First-principles data

r2SCAN predicts that titanium at the hafnium position adjacent to nitrogen at the oxygen position in monoclinic hafnium dioxide [P2₁/c] (charge -1, on the O site with 4 Hf at 2.14 to 2.25 Å) has a Bader charge of one O atom 4.7 Å from the defect center of -1.30 e.